DFT-r2SCAN gives AlGa2Ti5 (I4/mmm) a mean atomic volume of 16.1 Å^3/atom.

r²SCAN+rVV10 gives C12H10BrCuN6 (P-1) a CBM effective mass of 2.20 mₑ.

r²SCAN+rVV10 gives Ni3PdSe8 (C2/m) an unscreened Drude ħω_p of 2.88 eV, a minimum Drude plasma frequency over polarization directions of 2.67 eV, an energy of the lowest-lying plasmon of 20.23 eV, a plasmonic figure of merit −ε′/ε″ at 633 nm of 0.04, a total solar absorptance of an opaque surface of 47 % and a fraction of daylight transmitted by a 10-nm-thick film of 24 %.

r²SCAN+rVV10 predicts that KAuPSeS2 (C2/m) has a convex hull distance ΔE_hull of 2 meV atom⁻¹, a cohesive energy (E_coh) of 3.50 eV/atom, a density of 4.62 g/cm³ and a formation energy E_f calculated with spin–orbit coupling (SOC) of -0.633 eV/atom.

DFT-HSE06 predicts that CuIrSnTi (F-43m) has a calculated minimum direct energy gap of 1.48 eV, a calculated band gap with SOC of 0.86 eV and a calculated smallest direct gap including spin–orbit coupling (SOC) of 1.44 eV.

DFT-r2SCAN predicts that Ca2GaOY (P4/mmm) (remark: metallic, and in good metals electrons carry most of the heat) has a K/G of 1.23, a compressional wave velocity of 6.01 km/s, a shear-wave speed cs of 3.76 km/s, a mean sound speed of 4.14 km/s, a Debye temperature of 446 K and a minimum lattice contribution to the thermal conductivity of 0.99 W m⁻¹ K⁻¹.

r²SCAN+rVV10 shifted to the HSE06 gap gives Ba2BeSb2 (Ibam) a refractive index in the long-wavelength limit of 3.16, a high-frequency relative permittivity of 9.96, a refractive index at 589 nm of 3.69, a static electronic birefringence of 0.281, an optical birefringence at 589 nm of 0.098 and a direct optical absorption onset E_onset at 1 μm⁻¹ of 1.06 eV.

r²SCAN+rVV10 predicts that C11H12Cl2N2S2 (Fdd2) has an average volume of carbon atoms by Bader partitioning of 10.5 Å3, an average volume of hydrogen atoms by Bader partitioning of 4.8 Å3, an average volume of nitrogen atoms by Bader partitioning of 13.9 Å3, an average volume of sulfur atoms by Bader partitioning of 24.0 Å3 and an average volume of chlorine atoms by Bader partitioning of 34.5 Å3.